First-principles data

## p(2×2)-O/Ir(111) (0.25 ML, fcc hollow), surface Ir atom (bonded to 9 Ir, and to N of the adsorbate; 1.1 Å below the adsorbate-free surface's top heavy atom) beside reacted SiH3(NMe2) (split into C2H7NSi (on Ir and O), H (on Ir) and OH (with O from the slab, with no bond to the surface)), coverage = 0.98/nm2
r2SCAN+rVV10 results
remark: other products may be lower
d_min(Ir–Ir): 2.66 Å
maximum Ir–Ir bond length: 2.77 Å
surface–adsorbate Ir–N bond length: 2.20 Å